Computed values

r2SCAN+rVV10 run on clean ruthenium (0001) surface, reaction Ru(dmpd)2 → C14H21Ru* + H* (by C-H scission; Ru(dmpd)2 = bis(2,4-dimethylpentadienyl)ruthenium) at a full inhibitor layer of (dimethylamino)trimethylsilane (bound by SiMe3(NMe2) → SiC5H14N* + ½ H2; 1.9 per nm²), 1.57 nm² cell (remark: an unconfirmed saddle; the inhibitors move aside, over an unknown barrier) finished: Bader charge of the reacting C atom at the transition state = -0.33 e, Bader charge of the reacting H atom at the transition state = -0.04 e